Simulation summary

Within MACE-MPA-0 (machine-learned potential), TaRhRu<sub>2</sub> in I-4m2, No. 119 is found to have an elastic constant C44 of 157.5 GPa, a Poisson's ratio (Hill average) of 0.302, a longitudinal speed of sound in a polycrystal of 5.764 km/s, a transverse speed of sound in a polycrystal of 3.067 km/s and an elastic Debye temperature of 414.9 K.
Within HSE06, Ti3In in P4/mmm is found to have a calculated band gap of 0.00 eV.